1. otherwise bare InP(110), reaction H* → H(g) (desorption of a radical) at a surface In atom, with a bare neighbouring P atom, 1.47 nm² surface cell: r2SCAN+rVV10 length of the In-H bond before it breaks 1.73 Å